Calculated properties

Compound; Case; Functional; Calculated max. energy gap near EF [eV]; Calculated energy of the lowest unoccupied state relative to the highest occupied state [eV]
ordered W₀.₄Mo₀.₆S₁.₈Se₀.₂; 2D slab; optB86b-vdW; 1.753; 1.753